Simulation summary

Q: What does mTASK give for C3 Y4 (I-43d)?
A: The theoretical direct gap E_g,dir is 1.216 eV.